Simulation summary

crystal, system, method, remark, result
amorphous Al2O3 with 7.2 OH groups/nm², "surface O atom (bonded to 3 Al; 3.0 Å below the adsorbate-free surface's top heavy atom) beside intact adsorbed Si(nPr)Cl3, at a coverage of 0.90/nm²", HSE06 ΔSCF on r²SCAN+rVV10 geometries, "its lab check passed, but had no case like this; one small patch, and a learned potential made the glass; the surface is metastable, as it has a lower form; at best metastable, as a reacted form is lower; a bond of the surface opens", "O 1s core-level binding energy (CLBE, from the surface's pre-adsorption vacuum level, aligned to one measured peak) 535.59 eV; ΔBE(O 1s) vs. the substrate peak -0.40 eV"
"hydroxylated monoclinic HfO2(-111), with 2.3 terminal OH and 2.3 bridging OH per nm²", "surface O atom (bonded to 2 Hf, and to Hf of the adsorbate; 0.6 Å below the adsorbate-free surface's top heavy atom) beside the adsorbed product of the step O-H* + HfCl4 → O-HfCl3* + HCl, coverage 0.76 per nm²", HSE06 ΔSCF on r²SCAN+rVV10 geometries, "its lab check passed, but had no case like this; the product may have lower forms", "O 1s core-level binding energy (CLBE, from the surface's pre-adsorption vacuum level, aligned to one measured peak) 535.06 eV; ΔBE(O 1s) vs. the substrate peak -0.13 eV"
amorphous SiO2 with 4.1 OH groups/nm², "O atom (in CH3O3S; bonded to S; one of 2 alike) of the adsorbed product of the step OH* + MeSO3H → O3SMe* + H2O, at a coverage of 0.69/nm²", HSE06 ΔSCF on r²SCAN+rVV10 geometries, "its lab check passed, but had no case like this; one small patch, and a learned potential made the glass; the surface is metastable, as it has a lower form; the product may have lower forms", "O 1s core-level binding energy (CLBE, from the surface's pre-adsorption vacuum level, aligned to one measured peak) 538.22 eV; ΔBE(O 1s) vs. the substrate peak 0.05 eV"
Ru(0001) with a quarter monolayer of atomic oxygen adsorbed at hcp hollows in a (2×2) arrangement, "O atom (bonded to H and C; donating an H bond to O) of intact adsorbed hexafluoroacetylacetone (enol), at a coverage of 0.99/nm²", RPBE ΔSCF on r²SCAN+rVV10 geometries, "its lab check passed, but had no case like this", "O 1s core-level binding energy (CLBE, Fermi-level reference, aligned to one measured peak) 532.93 eV"
pristine Ir(111), "O atom (bonded to C; O-C 1.17 Å; one of 3 alike) of intact adsorbed Mo(CO)6, at a coverage of 0.98/nm²", r²SCAN ΔSCF on r²SCAN+rVV10 geometries, "its lab check passed, but had no case like this; at best metastable, as a reacted form is lower", "O 1s core-level binding energy (CLBE, Fermi-level reference, aligned to one measured peak) 531.15 eV"
clean NiAl(110) slab, "O atom (bonded to 2 O) of intact adsorbed O3, at a coverage of 1.08/nm²", r²SCAN ΔSCF on r²SCAN+rVV10 geometries, "its lab check passed, but had no case like this; at best metastable, as a reacted form is lower", "O 1s core-level binding energy (CLBE, Fermi-level reference, aligned to one measured peak) 532.05 eV"
bare Si(100) in the p(2×2) buckled-dimer reconstruction, "O atom (bonded to C, and to Si of the surface) of intact adsorbed acetylacetone (enol), at a coverage of 0.85/nm²", r²SCAN ΔSCF on r²SCAN+rVV10 geometries, "at best metastable, as a reacted form is lower", "O 1s core-level binding energy (CLBE, from the surface's pre-adsorption vacuum level, aligned to one measured peak) 536.96 eV"
gaseous bis(acetylacetonato)zinc (Zn(acac)2), "O atom (bonded to C and Zn; one of 4 alike), molecule in vacuo", PBEsol ΔSCF on r²SCAN+rVV10 geometries, "its lab check passed, but lacked some of these elements", "O 1s core ionization energy (vacuum-level reference, calibrated using one measured peak) 537.26 eV; XPS chemical shift of O 1s vs. O bonded to 2 H in H2O(g) -2.64 eV"